First-principles data

KMgSb in P4/nmm by HSE06 hybrid DFT => calculated least direct gap 1.87 eV
chalcopyrite MgSnP2 by Boltzmann equation in r²SCAN+rVV10 => ratio of the best direction's lattice thermal conductivity to the worst's at 300 K by the Boltzmann equation in r2SCAN 1.13, lattice thermal conductivity in its worst direction at 300 K by the Boltzmann equation in r2SCAN 17.92 W/(m K), mean width of the phonons, as a share of their frequency, in r2SCAN with dispersion forces at 300 K 0.8 %, mean lattice thermal conductivity at 300 K by the Boltzmann equation in r2SCAN 18.70 W/(m K)